Simulation summary

- hexagonal GeSiO₄ (P6₃, no. 173), uniaxial ε_[0001] = +3%, ε⊥ = 0: DFT (PBEsol) (remark: doubtful) hole conductivity effective mass (directional harmonic mean) 2.129 mₑ